Simulation summary

| compound | system | functional | remark | closest approach of the molecule's H to any inhibitor S atom [Å] | z-position of the precursor Ru relative to the top heavy atom of the undisturbed layer [Å] | net QTAIM (Bader) charge of the adsorbed species [e] |
|---|---|---|---|---|---|---|
| bare TiN(100) | bis(ethylcyclopentadienyl)ruthenium adsorbed on a full inhibitor layer of 1,2-ethanedithiol (bound by ethanedithiol → C2H5S2* + ½ H2; 3.4 per nm²), 1.78 nm² cell | r2SCAN+rVV10 | the reference layer relaxed to a lower form | 2.56 | 3.4 | -0.02 |